Crystal, Space group, Case, Functional, Remark, Result
ordered Hf0.5Zr0.5O2, No. 7, "Sr_Hf, net magnetization 0 μB (q = 0), 1 μB (q = -1)", HSE06 hybrid DFT, a lower electronic state was found; one charge is never the lowest (negative U); such values missed their lab check, "relaxation energy in charge state 0, from the equilibrium geometry of charge state -1 2.24 eV; Huang-Rhys parameter for charge state 0, from the relaxed geometry of charge state -1 61; effective harmonic phonon energy of the q = 0 potential energy curve in the 0/-1 configuration coordinate diagram 34 meV; effective harmonic phonon energy of the q = -1 potential energy curve in the 0/-1 configuration coordinate diagram 24 meV"
α-quartz silicon(IV) oxide, No. 154, "nearest-neighbor F_O–V_O pair, overall spin moment 1 μB when the defect charge is +2, 0 μB when it is +1, metastable arrangement when it is +2", HISS, one charge is never the lowest (negative U); the pair isn't bound at some charges; from an extrapolated curve; such values missed their lab check, "relaxation energy in charge state +2, from the equilibrium geometry of charge state +1 2.04 eV; Huang-Rhys parameter for charge state +2, from the relaxed geometry of charge state +1 77"
β-trisilicon tetranitride, No. 176, "nearest-neighbor C_Si–Ge_Si pair, net magnetization 1 μB (q = -1), 0 μB (q = -2)", HISS, such values missed their lab check, "relaxation energy in charge state -1, from the equilibrium geometry of charge state -2 2.05 eV; Huang-Rhys parameter for charge state -1, from the relaxed geometry of charge state -2 36; effective harmonic phonon energy of the q = -1 potential energy curve in the -1/-2 configuration coordinate diagram 54 meV; relaxation energy in charge state -2, from the equilibrium geometry of charge state -1 1.59 eV; Huang-Rhys parameter for charge state -2, from the relaxed geometry of charge state -1 19; effective harmonic phonon energy of the q = -2 potential energy curve in the -1/-2 configuration coordinate diagram 77 meV"
beta-gallia, -, "nearest-neighbor Ca_Ga–V_O pair, Ga site with 4 O neighbours at a mean 1.84 Å and O site with 3 Ga neighbours at a mean 1.91 Å, magnetic moment 2 μ_B at q = +3 and 1 μ_B at q = +2", HISS, such values missed their lab check, "relaxation energy in charge state +3, from the equilibrium geometry of charge state +2 1.43 eV; Huang-Rhys parameter for charge state +3, from the relaxed geometry of charge state +2 40; effective harmonic phonon energy of the q = +3 potential energy curve in the +3/+2 configuration coordinate diagram 31 meV; relaxation energy in charge state +2, from the equilibrium geometry of charge state +3 1.58 eV; Huang-Rhys parameter for charge state +2, from the relaxed geometry of charge state +3 38; effective harmonic phonon energy of the q = +2 potential energy curve in the +3/+2 configuration coordinate diagram 37 meV"
α-Al2O3, R-3c, "Ge on Al's site next to a vacancy of O, net spin 0 μB at charge +1 and 1 μB at charge 0", HSE06 hybrid DFT, such values missed their lab check, "relaxation energy in charge state +1, from the equilibrium geometry of charge state 0 1.31 eV; Huang-Rhys parameter for charge state +1, from the relaxed geometry of charge state 0 19; effective harmonic phonon energy of the q = +1 potential energy curve in the +1/0 configuration coordinate diagram 60 meV; relaxation energy in charge state 0, from the equilibrium geometry of charge state +1 1.36 eV; Huang-Rhys parameter for charge state 0, from the relaxed geometry of charge state +1 20; effective harmonic phonon energy of the q = 0 potential energy curve in the +1/0 configuration coordinate diagram 59 meV"
indium gallium zinc oxide (InGaZnO4), No. 10, "nearest-neighbor Li_Zn–Li_Zn pair, ordered-cation model, N↑ − N↓ equivalent to 0 μB at q = 0 and 1 μB at q = -1, q = -1 not in its lowest-energy configuration but a metastable one", HSE06 hybrid DFT, from an extrapolated curve; such values missed their lab check, "relaxation energy in charge state 0, from the equilibrium geometry of charge state -1 2.04 eV; relaxation energy in charge state -1, from the equilibrium geometry of charge state 0 4.30 eV"
4H-carborundum, -, "nearest-neighbor C_Si–Mg_Si pair, h and k Si sites, moment 2 μB for q = 0 and 1 μB for q = -1, metastable structure for q = -1", DD-r2SCAN, the spin is unsure; such values missed their lab check, "relaxation energy in charge state 0, from the equilibrium geometry of charge state -1 0.34 eV; Huang-Rhys parameter for charge state 0, from the relaxed geometry of charge state -1 4.9; effective harmonic phonon energy of the q = 0 potential energy curve in the 0/-1 configuration coordinate diagram 60 meV; relaxation energy in charge state -1, from the equilibrium geometry of charge state 0 0.42 eV; Huang-Rhys parameter for charge state -1, from the relaxed geometry of charge state 0 5.7; effective harmonic phonon energy of the q = -1 potential energy curve in the 0/-1 configuration coordinate diagram 68 meV"
bixbyite indium sesquioxide, -, "nearest-neighbor Hf_In–V_O pair, In site in a shell of 6 O, mean radius 2.19 Å, charge states +2 and +1 with net moments of 1 μB and 0 μB respectively", HSE06 hybrid DFT, the pair isn't bound at some charges; such values missed their lab check, "relaxation energy in charge state +2, from the equilibrium geometry of charge state +1 0.79 eV; Huang-Rhys parameter for charge state +2, from the relaxed geometry of charge state +1 46; effective harmonic phonon energy of the q = +2 potential energy curve in the +2/+1 configuration coordinate diagram 13 meV; effective harmonic phonon energy of the q = +1 potential energy curve in the +2/+1 configuration coordinate diagram 16 meV"